We ran PET-OMat-S (machine-learned potential) on Y4CS3 [I4/mmm] (remark: without LO-TO splitting) and found that its maximum zone-center phonon frequency (no LO-TO splitting) is 435 cm^-1.
We ran WC on the (110) facet of ordered ZnSe0.5Te0.5 [I-42d] (d_slab = 18.6 Å) (remark: doubtful: it includes the strain energy of another functional's geometry) and found that its surface energy is 0.42 J m⁻².
When a neutral Ge vacancy (3-fold site) in Ge2SbS3 [P-1] (36-atom supercell, referenced to the pure elements) is calculated with rVV10, the formation energy E_f is 1.29 eV.
We ran PET-OMAD-S (machine-learned potential) on the (111) facet of L12 TaRh3 (d_slab = 13.3 Å) and found that its surface energy is 2.35 J m⁻².